Computed values

Formula; Symmetry; Case; Method; CBM effective mass [m_e]
LaSH; P-6m2; at 12 GPa; HSE; 0.32